Simulation summary

[mBJ] GeSiO4 in P63: calculated energy band gap = 7.32 eV
[PET-OMAD-S (machine-learned potential)] Mn-Ir compound Mn3Ir in P63/mmc, biaxial ε_∥ = +1.6%, (10-10) plane: V/N = 11.5 A^3/atom